Computed values

crystal & space group & method & result \\
\hline
orthorhombic GaPd$_{3}$Y$_{4}$ & Pmm2 & DFT (r2SCAN) & unscreened intraband plasma energy 3.24 eV; lowest bare plasma energy over all polarisations 2.03 eV; lowest volume plasmon energy E$_{p}$ 12.18 eV; localized surface plasmon resonance quality factor −ε$_{1}$/ε$_{2}$ at 633 nm 0.28; fraction of incident sunlight absorbed by an opaque specimen 41 %; light transmittance τ$_{v}$ of a 10 nm layer 33 % \\
tetragonal Zn$_{2}$Fe$_{6}$C & P4/mmm & DFT (r2SCAN) & unscreened intraband plasma energy 3.78 eV; lowest bare plasma energy over all polarisations 3.03 eV; lowest volume plasmon energy E$_{p}$ 15.74 eV; localized surface plasmon resonance quality factor −ε$_{1}$/ε$_{2}$ at 633 nm 0.33; fraction of incident sunlight absorbed by an opaque specimen 40 %; light transmittance τ$_{v}$ of a 10 nm layer 28 % \\
La2Rh4Ga3Sn & P-4m2 & DFT (r2SCAN) & unscreened intraband plasma energy 3.72 eV; lowest bare plasma energy over all polarisations 2.51 eV; lowest volume plasmon energy E$_{p}$ 13.08 eV; localized surface plasmon resonance quality factor −ε$_{1}$/ε$_{2}$ at 633 nm 0.07; fraction of incident sunlight absorbed by an opaque specimen 40 %; light transmittance τ$_{v}$ of a 10 nm layer 26 % \\
Y2BiS & R-3m & r2SCAN+rVV10 & unscreened intraband plasma energy 3.71 eV; lowest bare plasma energy over all polarisations 3.12 eV; lowest volume plasmon energy E$_{p}$ 15.71 eV; interband absorption onset energy 0.44 eV; fraction of incident sunlight absorbed by an opaque specimen 58 %; light transmittance τ$_{v}$ of a 10 nm layer 45 % \\
orthorhombic AuPt$_{3}$La$_{4}$ & Pmm2 & DFT (r2SCAN) & unscreened intraband plasma energy 4.70 eV; lowest bare plasma energy over all polarisations 3.76 eV; lowest volume plasmon energy E$_{p}$ 11.76 eV; localized surface plasmon resonance quality factor −ε$_{1}$/ε$_{2}$ at 633 nm 0.03; fraction of incident sunlight absorbed by an opaque specimen 45 %; light transmittance τ$_{v}$ of a 10 nm layer 40 % \\
ZrTi4N6 & Cmcm & DFT (r2SCAN) & unscreened intraband plasma energy 3.15 eV; lowest bare plasma energy over all polarisations 1.74 eV; lowest volume plasmon energy E$_{p}$ 13.02 eV; fraction of incident sunlight absorbed by an opaque specimen 60 %; light transmittance τ$_{v}$ of a 10 nm layer 62 %; spectral width of the hyperbolic regime 0.00 eV \\
tetragonal AlSrBa$_{2}$O & P4/mmm & r2SCAN+rVV10 & unscreened intraband plasma energy 1.91 eV; lowest bare plasma energy over all polarisations 1.84 eV; lowest volume plasmon energy E$_{p}$ 6.79 eV; fraction of incident sunlight absorbed by an opaque specimen 58 %; light transmittance τ$_{v}$ of a 10 nm layer 43 %; spectral width of the hyperbolic regime 0.00 eV \\
orthorhombic Cd$_{5}$Rh$_{2}$ & Pbam & DFT (r2SCAN) & unscreened intraband plasma energy 4.06 eV; lowest bare plasma energy over all polarisations 2.69 eV; lowest volume plasmon energy E$_{p}$ 10.47 eV; localized surface plasmon resonance quality factor −ε$_{1}$/ε$_{2}$ at 633 nm 0.04; fraction of incident sunlight absorbed by an opaque specimen 46 %; light transmittance τ$_{v}$ of a 10 nm layer 36 % \\
rhombohedral Ga$_{2}$ZnCu$_{4}$Sc & R$\bar{3}$m & DFT (r2SCAN) & unscreened intraband plasma energy 6.44 eV; lowest bare plasma energy over all polarisations 6.30 eV; lowest volume plasmon energy E$_{p}$ 14.12 eV; localized surface plasmon resonance quality factor −ε$_{1}$/ε$_{2}$ at 633 nm 0.58; fraction of incident sunlight absorbed by an opaque specimen 34 %; light transmittance τ$_{v}$ of a 10 nm layer 34 % \\
trigonal Ir$_{2}$VTi$_{3}$ & P$\bar{3}$m1 & DFT (r2SCAN) & unscreened intraband plasma energy 3.41 eV; lowest volume plasmon energy E$_{p}$ 13.91 eV; fraction of incident sunlight absorbed by an opaque specimen 41 %; light transmittance τ$_{v}$ of a 10 nm layer 13 %; spectral width of the hyperbolic regime 0.00 eV; average interband contribution to Im(ε) in the 800–2500 nm range 34 \\
tetragonal ZnRh$_{2}$W & P4/mmm & DFT (r2SCAN) & unscreened intraband plasma energy 6.55 eV; lowest bare plasma energy over all polarisations 6.36 eV; lowest volume plasmon energy E$_{p}$ 13.09 eV; localized surface plasmon resonance quality factor −ε$_{1}$/ε$_{2}$ at 633 nm 0.04; fraction of incident sunlight absorbed by an opaque specimen 37 %; light transmittance τ$_{v}$ of a 10 nm layer 18 % \\
tetragonal ZnNi$_{5}$Se & P4/mmm & DFT (r2SCAN) & unscreened intraband plasma energy 1.86 eV; lowest bare plasma energy over all polarisations 1.74 eV; lowest volume plasmon energy E$_{p}$ 16.30 eV; localized surface plasmon resonance quality factor −ε$_{1}$/ε$_{2}$ at 633 nm 0.65; fraction of incident sunlight absorbed by an opaque specimen 32 %; light transmittance τ$_{v}$ of a 10 nm layer 24 % \\
rhombohedral Ni$_{2}$BiTe$_{2}$ & R$\bar{3}$m & r2SCAN+rVV10 & unscreened intraband plasma energy 5.73 eV; lowest bare plasma energy over all polarisations 4.43 eV; lowest volume plasmon energy E$_{p}$ 17.51 eV; localized surface plasmon resonance quality factor −ε$_{1}$/ε$_{2}$ at 633 nm 0.29; fraction of incident sunlight absorbed by an opaque specimen 31 %; light transmittance τ$_{v}$ of a 10 nm layer 25 % \\
tetragonal Cr$_{5}$MoSi$_{2}$ & P$\bar{4}$m2 & DFT (r2SCAN) & unscreened intraband plasma energy 4.28 eV; lowest volume plasmon energy E$_{p}$ 22.05 eV; fraction of incident sunlight absorbed by an opaque specimen 39 %; light transmittance τ$_{v}$ of a 10 nm layer 13 %; average interband contribution to Im(ε) in the 800–2500 nm range 37 \\
Ba2Pd2Bi3 & Cmcm & r2SCAN+rVV10 & unscreened intraband plasma energy 2.26 eV; lowest bare plasma energy over all polarisations 1.60 eV; lowest volume plasmon energy E$_{p}$ 11.41 eV; fraction of incident sunlight absorbed by an opaque specimen 50 %; light transmittance τ$_{v}$ of a 10 nm layer 35 %; spectral width of the hyperbolic regime 0.00 eV \\
HfZr2Ni4Si4 & Immm & DFT (r2SCAN) & unscreened intraband plasma energy 2.04 eV; lowest bare plasma energy over all polarisations 1.28 eV; lowest volume plasmon energy E$_{p}$ 19.31 eV; fraction of incident sunlight absorbed by an opaque specimen 47 %; light transmittance τ$_{v}$ of a 10 nm layer 24 %; spectral width of the hyperbolic regime 0.00 eV \\